When barium ferroniobate in P4/mmm (biaxially strained by +1.5% in the (001) plane) is calculated with MACE-MPA-0 (machine-learned potential), the strain energy E<sub>s</sub> is 4.771 meV atom⁻¹ and the mean in-plane normal stress in the tension-positive convention is 3.569 GPa.